DFT results

Within PBE+D3(BJ), a neutral S-on-Mo antisite (next to 3 S and 3 Se) in Mo2SSe3 [P3m1] (24-atom cell) (remark: doubtful: the moment doesn't fit the electron count, so bands are partly filled on this k-mesh) is found to have a total spin magnetic moment of the cell of 0.686 μ_B and a highest spin moment of any atom of 0.064 μ_B. A neutral N monovacancy (V(N)) (site 1 of 8) in SiGe5N8 [Pm] (28-atom cell) was studied in r2SCAN meta-GGA, where its total spin magnetic moment of the cell equals 1 μ_B and its highest spin moment of any atom equals 0.197 μ_B. Within DFT (PBE), Ag substituting for Mg (site 1 of 3) in Mg7Ti [P-6m2] (1 in 21) (remark: doubtful) is found to have a total spin magnetic moment of the cell of 4.941 μ_B. A neutral F monovacancy (V(F)) in Cs2LiGaF6 [P-3m1] (30-atom cell) was studied in PBEsol+D3(BJ), where its total spin magnetic moment of the cell equals 1 μ_B and its highest spin moment of any atom equals 0.474 μ_B.